Relaxed structures from a DFT study of rock-salt MgO with 4 Be for Mg in 16 formula units; one quasi-random cell, (111) film clamped to the lattice of TiN

They can include metastable forms, forms that only their symmetry keeps from distorting, and reference structures, such as a clean host or a free molecule. Many lattices were held, and may come from another functional. Learned potentials proposed many of the starting structures, and made any amorphous part.

A crystal, started in the rock salt structure (4 Be, 12 Mg and 16 O atoms), loosely relaxed in PBEsol while clamped as a (111) film:
32
Lattice="4.1227 4.1564 4.08 4.2694 4.2848 -4.3403 -4.0709 4.2028 -4.2161" pbc="T T T"
Be 0.686 6.892 -6.92
O 2.232 10.376 -6.492
O 0.251 8.275 -6.357
Mg 2.225 10.492 -4.422
Mg 2.122 6.244 -4.283
Mg -1.886 6.298 -4.337
Mg 0.204 8.294 -4.279
O 4.349 10.484 -4.302
O -2.13 4.208 -4.082
O 0.087 6.263 -4.128
O 2.251 8.394 -4.092
Be 2.687 8.853 -2.637
Be -1.804 4.511 -2.483
O 6.221 10.454 -2.392
Mg 2.272 4.052 -2.263
Mg 4.19 6.152 -2.272
O 4.118 8.251 -2.293
Mg 6.242 8.394 -2.266
O 2.124 10.324 -2.297
O 2.155 6.046 -2.196
O -0.235 4.136 -2.146
Mg 0.142 6.298 -2.112
Be 0.478 8.691 -0.584
Mg 2.15 6.174 -0.204
O 6.156 8.298 -0.215
Mg 4.16 8.363 -0.243
O 0.027 1.882 -0.075
Mg 0.012 4.083 -0.081
O 2.073 4.078 -0.08
O 4.17 6.203 -0.141
Mg 4.052 6.227 1.9
O 4.06 4.141 2.167

A crystal, started in the rock salt structure (4 Be, 12 Mg and 16 O atoms), relaxed in PBEsol while clamped as a (111) film:
32
Lattice="4.1705 4.153 4.0835 4.2853 4.2837 -4.3391 -4.0869 4.204 -4.2173" pbc="T T T"
O 0.317 8.481 -6.617
O -1.787 6.386 -6.409
Be 1.835 8.002 -6.217
O 2.201 8.45 -4.735
O 0.102 6.294 -4.476
Mg 2.269 10.476 -4.501
Mg 2.323 6.398 -4.351
Mg 0.178 8.446 -4.378
O 2.462 4.293 -4.256
Be 4.081 12.171 -4.028
O 0.28 8.417 -2.364
Mg 0.018 6.279 -2.266
O 2.177 6.515 -2.268
Mg 4.351 6.468 -2.348
O 4.41 8.612 -2.301
O 0.253 4.276 -2.241
Mg 2.234 4.269 -2.169
O -1.918 2.237 -2.138
Mg 0.164 2.184 -2.121
Be 3.816 10.01 -1.928
Be 1.717 8.045 -1.824
O 2.204 8.381 -0.381
O 4.31 6.342 -0.221
O 0.07 6.398 -0.185
Mg 4.257 8.361 -0.161
O 0.054 2.285 -0.054
Mg 0.049 4.292 -0.115
O 2.219 4.309 -0.129
Mg 2.171 6.356 -0.075
Mg 2.025 2.057 -0.01
O 2.113 2.269 1.991
Mg 2.205 4.286 2
